Calculated properties

| formula | symmetry | case | theory | strain perpendicular to the (0001) plane [%] |
|---|---|---|---|---|
| Ga2NP | P3m1, #156 | under biaxial strain of -4.5% in the (0001) plane | GGA-PBE | 2.207 |
| Bi3TeSe2 | P-3m1, #164 | under biaxial strain of +3% in the (0001) plane | PBE+D3(BJ) | -3.466 |
| PbSiGe2 | P3m1, #156 | under biaxial strain of +3% in the (0001) plane | GGA-PBEsol | -1.486 |
| K2ClBr | R-3m | -2% biaxial strain in the (0001) plane | GGA-PBEsol | 2.174 |
| CdZn5S6 | P3m1 | +1.5% biaxial strain in the (0001) plane | GGA-PBEsol | -0.962 |
| CoBiO3 | R3c, #161 | under biaxial strain of -1% in the (0001) plane | GGA-PBEsol | 1.131 |
| NbLiS2 | P-6m2, #187 | under biaxial strain of -1% in the (0001) plane | GGA-PBEsol | 0.611 |
| NbPI | P-6m2, #187 | under biaxial strain of +0.5% in the (0001) plane | PBE+D3(BJ) | -0.344 |
| Pd4MnMgLi2 | R-3m, #166 | under biaxial strain of -2.4% in the (0001) plane | GGA-PBEsol | 1.774 |
| GeTa2C2Sn | P3m1 | +1% biaxial strain in the (0001) plane | DFT-LDA | -0.764 |
| MoTaCSi | R3m, #160 | under biaxial strain of -0.8% in the (0001) plane | r²SCAN | 0.984 |
| lithium niobite (NbLiO2) | - | under biaxial strain of +0.5% in the (0001) plane | GGA-PBE | -0.163 |
| SnPbSeTe | R3m, #160 | under biaxial strain of -2.4% in the (0001) plane | GGA-PBEsol | 2.589 |
| ReMo3S5Se3 | P3m1, #156 | under biaxial strain of +1.6% in the (0001) plane | PBE+D3(BJ) | -0.547 |
| MnP2FeO6 | R3 | -1.5% biaxial strain in the (0001) plane | GGA-PBE | 0.344 |
| MgSr2BaGe2O8 | P-3m1, #164 | under biaxial strain of -4.5% in the (0001) plane | GGA-PBE | 1.737 |
| Al2Ti4CN | P-3m1, #164 | under biaxial strain of +0.75% in the (0001) plane | GGA-PBE | -0.472 |
| ScCo4Si | P-6m2 | +1.2% biaxial strain in the (0001) plane | GGA-PBE | -0.950 |
| ordered MoS1.25Se0.75 | P3m1, #156 | under biaxial strain of +1.2% in the (0001) plane | PBE+D3(BJ) | -0.428 |
| ReZrS4 | P-6m2, #187 | under biaxial strain of +0.5% in the (0001) plane | PBE+D3(BJ) | -0.081 |
| wurtzite ZnS | P63mc | -1% biaxial strain in the (0001) plane | GGA-PBE | 0.585 |
| LaMg2Te3F | P-6m2, #187 | under biaxial strain of +1.6% in the (0001) plane | GGA-PBEsol | -1.058 |
| NbZrHfN3 | P3m1, #156 | under biaxial strain of +1.6% in the (0001) plane | r²SCAN | -1.442 |
| Al2Nb5C3 | R-3m, #166 | under biaxial strain of +2.25% in the (0001) plane | GGA-PBEsol | -1.809 |
| Sn2SSe2Te | P3m1 | -1% biaxial strain in the (0001) plane | PBE+D3(BJ) | 1.081 |
| Ag3Co | P-6m2, #187 | under biaxial strain of -1% in the (0001) plane | GGA-PBE | 0.875 |
| shandite-type Pb2Rh3S2 | - | under biaxial strain of -2% in the (0001) plane | GGA-PBEsol | 1.628 |
| Nb2SSe2Te | P3m1, #156 | under biaxial strain of +0.5% in the (0001) plane | PBE+D3(BJ) | -0.221 |
| ordered In0.5Ga0.5N | P3m1, #156 | under biaxial strain of -2.4% in the (0001) plane | GGA-PBEsol | 1.438 |
| Zr2Ti3N5 | R-3m | +1% biaxial strain in the (0001) plane | GGA-PBE | -0.768 |
| MoW2NbSe8 | P3m1, #156 | under biaxial strain of -2.4% in the (0001) plane | PBE+D3(BJ) | 1.017 |
| FeMnTe2 | P-3m1, #164 | under biaxial strain of -0.5% in the (0001) plane | GGA-PBEsol | 0.397 |